Simulation summary

amorphous SiO2 with 4.1 OH per nm², gain peak (mostly the O-H stretch of weakly hydrogen-bonded OH bonded to Hf and Si) in the infrared difference spectrum (after less before, reacting groups only, field normal to the surface, 20 cm-1 line width) of the step (O)2HfCl2* + H2O → (O)2HfCl(OH)* + HCl (earlier: HfCl4 binds at O-H and loses Cl as HCl, then the grafted group loses Cl as HCl to another O-H), 1.5 nm² cell by r2SCAN+rVV10 (remark: not checked against measurements; one small patch, and a learned potential made the glass; the product may have lower forms) → infrared intensity gained (per cell, as that of one line of the same height) 7.5 km/mol
clean Si(111)(2×2) with adatoms, gain peak (mostly the scissor of BH2 bonded to Si) in the infrared difference spectrum (after less before, reacting groups only, field normal to the surface, 20 cm-1 line width) of the step BH3(g) → BH2* + H* (at an adatom and the nearest rest atom (bare Si and bare Si)), 1.5 nm² cell by r2SCAN+rVV10 (remark: not checked against measurements; the product may have lower forms) → infrared intensity gained (per cell, as that of one line of the same height) 5.3 km/mol